Task: estimate the r²SCAN+rVV10 result for Gd2TeS2 (P-3m1, No. 164) (calculated at 300 K).
Answer: force from third-order IFCs as % of that from second-order IFCs at classical thermal displacements 19, percent of heat-carrying phonon scattering due to four-phonon processes 9 and coherence contribution to lattice thermal conductivity in percent 2

Task: estimate the r2SCAN meta-GGA result for KLaO2 (R-3m, No. 166) (calculated at 300 K).
Answer: force from third-order IFCs as % of that from second-order IFCs at classical thermal displacements 19, percent of heat-carrying phonon scattering due to four-phonon processes 10 and coherence contribution to lattice thermal conductivity in percent 4

Q: What does r2SCAN meta-GGA give for Ba2Yb(BO3)2Cl (P2_1/m, No. 11) (calculated at 600 K)?
A: The force from third-order IFCs as % of that from second-order IFCs at classical thermal displacements is 20, the percent of heat-carrying phonon scattering due to four-phonon processes is 20 and the coherence contribution to lattice thermal conductivity in percent is 39.

Task: estimate the r2SCAN meta-GGA result for LaTaN3 (Cm, No. 8) (calculated at 600 K).
Answer: force from third-order IFCs as % of that from second-order IFCs at classical thermal displacements 19, percent of heat-carrying phonon scattering due to four-phonon processes 7 and coherence contribution to lattice thermal conductivity in percent 12

Task: estimate the r2SCAN meta-GGA result for Dy3NiGaSe7 (P63) (at 600 K).
Answer: force from third-order IFCs as % of that from second-order IFCs at classical thermal displacements 25, percent of heat-carrying phonon scattering due to four-phonon processes 12 and coherence contribution to lattice thermal conductivity in percent 36

Q: What does r2SCAN meta-GGA give for SrZrSi3O9 (P-6c2, No. 188) (calculated at 600 K)?
A: The force from third-order IFCs as % of that from second-order IFCs at classical thermal displacements is 19, the percent of heat-carrying phonon scattering due to four-phonon processes is 14 and the coherence contribution to lattice thermal conductivity in percent is 34.

Task: estimate the r2SCAN meta-GGA result for γ-CaSO4 (P6_222, No. 180) (calculated at 300 K).
Answer: force from third-order IFCs as % of that from second-order IFCs at classical thermal displacements 13, percent of heat-carrying phonon scattering due to four-phonon processes 16 and coherence contribution to lattice thermal conductivity in percent 16

Q: What does r²SCAN+rVV10 give for Al2BiP (I-42d) (at 600 K)?
A: The force from third-order IFCs as % of that from second-order IFCs at classical thermal displacements is 24, the percent of heat-carrying phonon scattering due to four-phonon processes is 17 and the coherence contribution to lattice thermal conductivity in percent is 1.

Q: What does r2SCAN meta-GGA give for MgS (F-43m, No. 216) (calculated at 600 K)?
A: The force from third-order IFCs as % of that from second-order IFCs at classical thermal displacements is 30, the percent of heat-carrying phonon scattering due to four-phonon processes is 22 and the coherence contribution to lattice thermal conductivity in percent is 1.

Q: What does r2SCAN meta-GGA give for SrCa4O5 (C2/m) (at 600 K)?
A: The force from third-order IFCs as % of that from second-order IFCs at classical thermal displacements is 20, the percent of heat-carrying phonon scattering due to four-phonon processes is 12 and the coherence contribution to lattice thermal conductivity in percent is 15.

Q: What does r2SCAN meta-GGA give for EuPS3 (P2_1/c, No. 14) (calculated at 300 K)?
A: The force from third-order IFCs as % of that from second-order IFCs at classical thermal displacements is 17, the percent of heat-carrying phonon scattering due to four-phonon processes is 7 and the coherence contribution to lattice thermal conductivity in percent is 7.

Q: What does r²SCAN+U give for Bi2FeAlO6 (R3) (at 300 K)?
A: The force from third-order IFCs as % of that from second-order IFCs at classical thermal displacements is 13, the percent of heat-carrying phonon scattering due to four-phonon processes is 13 and the coherence contribution to lattice thermal conductivity in percent is 15.

Q: What does r²SCAN+rVV10 give for Cs5As2Br12 (R-3m) (at 300 K)?
A: The force from third-order IFCs as % of that from second-order IFCs at classical thermal displacements is 28, the percent of heat-carrying phonon scattering due to four-phonon processes is 10 and the coherence contribution to lattice thermal conductivity in percent is 31.

Q: What does r²SCAN+U give for NaTl2CrF6 (Fm-3m) (at 300 K)?
A: The force from third-order IFCs as % of that from second-order IFCs at classical thermal displacements is 19, the percent of heat-carrying phonon scattering due to four-phonon processes is 32 and the coherence contribution to lattice thermal conductivity in percent is 22.

Q: What does r2SCAN meta-GGA give for Ag2O3 (Fdd2, No. 43) (calculated at 300 K)?
A: The force from third-order IFCs as % of that from second-order IFCs at classical thermal displacements is 15, the percent of heat-carrying phonon scattering due to four-phonon processes is 6 and the coherence contribution to lattice thermal conductivity in percent is 2.

Task: estimate the r2SCAN meta-GGA result for InRh5S8 (F-43m, No. 216) (calculated at 300 K).
Answer: force from third-order IFCs as % of that from second-order IFCs at classical thermal displacements 17, percent of heat-carrying phonon scattering due to four-phonon processes 3 and coherence contribution to lattice thermal conductivity in percent 5

Task: estimate the r2SCAN meta-GGA result for TbS (Fm-3m, No. 225) (calculated at 300 K).
Answer: force from third-order IFCs as % of that from second-order IFCs at classical thermal displacements 17, percent of heat-carrying phonon scattering due to four-phonon processes 46 and coherence contribution to lattice thermal conductivity in percent 0.00

Q: What does r²SCAN+rVV10 give for La2Te2S (Cmc2_1, No. 36) (calculated at 600 K)?
A: The force from third-order IFCs as % of that from second-order IFCs at classical thermal displacements is 27, the percent of heat-carrying phonon scattering due to four-phonon processes is 12 and the coherence contribution to lattice thermal conductivity in percent is 14.

Task: estimate the r2SCAN meta-GGA result for Sr3Ga2N4 (Pnna, No. 52) (calculated at 300 K).
Answer: force from third-order IFCs as % of that from second-order IFCs at classical thermal displacements 16, percent of heat-carrying phonon scattering due to four-phonon processes 6 and coherence contribution to lattice thermal conductivity in percent 17

Q: What does r2SCAN meta-GGA give for Cu2Si2As3P (C2, No. 5) (calculated at 600 K)?
A: The force from third-order IFCs as % of that from second-order IFCs at classical thermal displacements is 29, the percent of heat-carrying phonon scattering due to four-phonon processes is 18 and the coherence contribution to lattice thermal conductivity in percent is 3.

Q: What does r2SCAN meta-GGA give for hexagonal Li3P (P6_3/mmc, No. 194) (calculated at 300 K)?
A: The force from third-order IFCs as % of that from second-order IFCs at classical thermal displacements is 20, the percent of heat-carrying phonon scattering due to four-phonon processes is 10 and the coherence contribution to lattice thermal conductivity in percent is 14.

Task: estimate the r2SCAN meta-GGA result for Na3Li3Sc2F12 (Ia-3d) (at 300 K).
Answer: force from third-order IFCs as % of that from second-order IFCs at classical thermal displacements 23, percent of heat-carrying phonon scattering due to four-phonon processes 15 and coherence contribution to lattice thermal conductivity in percent 63

Q: What does r²SCAN+U give for NaVF4 (P2_1/c, No. 14) (calculated at 300 K)?
A: The force from third-order IFCs as % of that from second-order IFCs at classical thermal displacements is 21, the percent of heat-carrying phonon scattering due to four-phonon processes is 22 and the coherence contribution to lattice thermal conductivity in percent is 31.

Q: What does r2SCAN meta-GGA give for SrAs2O6 (P6_3/mcm, No. 193) (calculated at 600 K)?
A: The force from third-order IFCs as % of that from second-order IFCs at classical thermal displacements is 16, the percent of heat-carrying phonon scattering due to four-phonon processes is 6 and the coherence contribution to lattice thermal conductivity in percent is 7.

Q: What does r2SCAN meta-GGA give for Y2ScAlO6 (P21/c) (at 300 K)?
A: The force from third-order IFCs as % of that from second-order IFCs at classical thermal displacements is 13, the percent of heat-carrying phonon scattering due to four-phonon processes is 6 and the coherence contribution to lattice thermal conductivity in percent is 8.

Task: estimate the r2SCAN meta-GGA result for Ba2AgTaO6 (Fm-3m) (at 600 K).
Answer: force from third-order IFCs as % of that from second-order IFCs at classical thermal displacements 27, percent of heat-carrying phonon scattering due to four-phonon processes 23 and coherence contribution to lattice thermal conductivity in percent 19

Task: estimate the r2SCAN meta-GGA result for olivine-type Mg2GeS4 (calculated at 600 K).
Answer: force from third-order IFCs as % of that from second-order IFCs at classical thermal displacements 24, percent of heat-carrying phonon scattering due to four-phonon processes 9 and coherence contribution to lattice thermal conductivity in percent 20

Q: What does r²SCAN+rVV10 give for AgCuSb2Se4 (C2, No. 5) (calculated at 300 K)?
A: The force from third-order IFCs as % of that from second-order IFCs at classical thermal displacements is 26, the percent of heat-carrying phonon scattering due to four-phonon processes is 14 and the coherence contribution to lattice thermal conductivity in percent is 30.

Task: estimate the r²SCAN+U result for MnV3O8 (Cm, No. 8) (calculated at 300 K).
Answer: force from third-order IFCs as % of that from second-order IFCs at classical thermal displacements 18, percent of heat-carrying phonon scattering due to four-phonon processes 8 and coherence contribution to lattice thermal conductivity in percent 12

Q: What does r2SCAN meta-GGA give for SmEr3S6 (P2_1/m, No. 11) (calculated at 300 K)?
A: The force from third-order IFCs as % of that from second-order IFCs at classical thermal displacements is 17, the percent of heat-carrying phonon scattering due to four-phonon processes is 4 and the coherence contribution to lattice thermal conductivity in percent is 6.

Task: estimate the r²SCAN+U result for Ba2NiFe10Sn2O22 (P-3m1, No. 164) (calculated at 600 K).
Answer: force from third-order IFCs as % of that from second-order IFCs at classical thermal displacements 23, percent of heat-carrying phonon scattering due to four-phonon processes 13 and coherence contribution to lattice thermal conductivity in percent 30

Q: What does r2SCAN meta-GGA give for Ba2GaSbO6 (Fm-3m, No. 225) (calculated at 600 K)?
A: The force from third-order IFCs as % of that from second-order IFCs at classical thermal displacements is 23, the percent of heat-carrying phonon scattering due to four-phonon processes is 12 and the coherence contribution to lattice thermal conductivity in percent is 14.